Simulation summary

Formula; Space group; Case; Theory; Surface energy per unit area [J/m2]
hexagonal Zr3Os3GeP2; P-62m, hexagonal; (20-21) surface plane; r2SCAN; 2.0
tetragonal Ba4AgAsSe2; P4/mmm, tetragonal; (110) surface plane; r2SCAN+rVV10; 0.5
Zr7Rh3B16; R-3m; (0001) surface; r2SCAN; 1.9
skutterudite Sn3Ir2Te3; R-3; (0001) surface; r2SCAN+rVV10; 1.2